Simulation summary

Within r2SCAN shifted to the HSE06 gap, magnesium iodate (Mg(IO3)2) (P2_1, monoclinic) is found to have a refractive index for 589 nm light polarised parallel to the b-axis of 1.83, a RI at 589 nm (vibration direction 4° from a) of 2.02 and a RI at 589 nm (close to the ab-plane normal) of 2.02.

Within r2SCAN+rVV10 shifted to the HSE06 gap, Sr2PbUS6 (strontium lead uranium sulfide) (R3, rhombohedral) is found to have an ordinary refractive index at 589 nm of 3.31 and a n (E ∥ c, λ = 589 nm) of 3.30.

MgMn(SeO4)2 (I-4m2) was studied in r2SCAN+U shifted to the HSE06 gap, where its ordinary refractive index at 589 nm equals 1.80 and its n (E ∥ c, λ = 589 nm) equals 1.92.

LiTa2SbO8 (Cmmm) was studied in r2SCAN shifted to the HSE06 gap, where its refractive index along the a axis at 589 nm equals 2.15, its refractive index for 589 nm light polarised parallel to the b-axis equals 1.96 and its n (E ∥ c, λ = 589 nm) equals 2.15.